First-principles data

AlAuTe2 (R3m), (11-20) surface, 8.9 Å film
functional: revPBE+D3(BJ)
ionization potential (IP): 5.19 eV